With r2SCAN+rVV10, we obtain for germanium dangling bond with two Ge neighbors and one O neighbor, near the interface between Ge(001) and GeO2 (0.9 Å into the Ge from interface 1, total charge 0, reaction: Ge• + H2 → Ge-H + H) (remark: one path at one site in one model; not checked against measurements) a reaction energy at infinite separation of reactants and products of 1.66 eV.